- CH2CH adsorbed on Al/Cu-terminated θ-CuAl2(101): rev-vdW-DF2 shortest bond from adsorbate C to surface Al 1.97 Å, shortest bond from adsorbate C to surface Cu 2.18 Å, longest C-H bond length within the adsorbate 1.10 Å, C-C bond length within the adsorbate 1.38 Å
- cyclo[C(CH2)CCHCHCH] on Al-terminated D0₂₃-type ZrAl3(110): rev-vdW-DF2 shortest bond from adsorbate C to surface Al 1.98 Å, shortest bond from adsorbate C to surface Zr 2.88 Å, longest C-C bond length within the adsorbate 1.49 Å
- CH2C(CH2)NH2 on the Al-terminated (100) surface of NiAl: rev-vdW-DF2 shortest bond from adsorbate C to surface Al 2.11 Å, C-C bond length within the adsorbate 1.44 Å, C-N bond length within the adsorbate 1.34 Å